Calculations on Au_Co (site 1 of 6) in hexagonal Co11Cu3 intermetallic (space group P-6m2, #187) (9.09% Au doping) with r2SCAN yield a density of states within about 0.4 eV of the Fermi level of 0.674 states/eV per atom, a spin polarisation near the Fermi level of -60.07 %, a net spin moment of the cell of 17.57 μB and a largest spin moment on one atom of 1.867 μB.
Calculations on neutral V_Sr (site 2 of 2) in tetragonal Sr8AuP5 (strontium gold phosphide) (space group I-4, #82) (28 atoms per supercell, pure elements as reference) with MS1 (remark: doubtful: it includes the strain energy of another functional's geometry) yield a formation energy of 3.39 eV.
With BLYP, we obtain for the (11-20) surface of V2GaC (space group R-3m) (4.4 Å film) (remark: doubtful: it includes the strain energy of another functional's geometry) a surface energy of 1.99 J/m2.
With HSE06, we obtain for the (110) surface of tetragonal MnCo5 intermetallic (space group P4/mmm, #123) (3.4 Å thick layer) a density of states within about 0.2 eV of the Fermi level of 0.182 states/eV per atom, a spin polarisation near the Fermi level of 19.04 % and a largest spin moment on one atom of 4.046 μB.